| compound | symmetry | system | theory | magnetic moment [Bohr magnetons per atom] | experimental value |
|---|---|---|---|---|---|
| LaMnSi | P4/nmm | spins alternating (100) planes | PBEsol | 0.00 | LaMnSi (PbFCl type, P4/nmm): saturation moment per atom = 0.08 μB |